Calculated properties

- Te (R-3): HSE06 (remark: doubtful: it includes the strain energy of another functional's geometry) ΔE (vs. P3121 phase) 21.27 meV/atom